- Al$_{4}$PAs$_{3}$ (space group Amm2), at a pressure of 6 GPa: PET-OMAD-S (machine-learned potential) volume 20.7 Å³ per atom
- In$_{3}$Ga$_{5}$Se$_{5}$S$_{3}$ (space group P3m1), +1.5% isotropic strain within the (0001) plane: r2SCAN+D3(BJ) strain normal to the (0001) plane -1.000 %
- V$_{2}$Al$_{3}$Zn$_{3}$ (space group C222): hybrid DFT (HSE06) density of states within about 0.4 eV of the Fermi level 0.281 states/eV per atom, spin polarisation near the Fermi level -81.81 %, largest spin moment on one atom 1.820 μB
- WRh (space group P4/mmm): PET-OMAD-S (machine-learned potential) bulk modulus 274 GPa